First-principles data

the first transition state in the aqueous cleavage of the Ga-As bond of Ga(OH)2(H2O)-AsH2 (a cluster model of GaAs) by HF, 1 further explicit water, etchant at 1 mol/L, a path on which the metal first binds the new group; at this point: Ga-F forms and 2 H transfers by ωB97M-V/SMD//B3LYP-D4 -> Wiberg bond order between the central Ga and the leaving As 0.94, IAO charge on the central Ga atom 1.05 e, intrinsic atomic orbital (IAO) charge of the departing arsenic -0.15 e, bond order (Wiberg) of the nascent Ga–F bond 0.22
INT2 for Ga–As cleavage by H3PO4 in the GaAs cluster model Ga(OH)2(H2O)-AsH2 in aqueous solution, 6 further explicit waters, etchant at 1 mol/L, a path on which the metal first binds the new group; at this point: with the bond whole and a new group other than water on the metal by ωB97M-V/SMD//B3LYP-D4 -> Wiberg bond order between the central Ga and the leaving As 0.52, intrinsic atomic orbital (IAO) charge of the departing arsenic 0.34 e